DFT results

Formula & Space group & Method & Enthalpy of formation [eV atom⁻¹] \\
\hline
Pt$_3$GaGe$_5$ & P3m1 & r²SCAN & -0.36 \\
KBaSrYTi$_4$O$_{12}$ & P2/c & HSE & -3.20 \\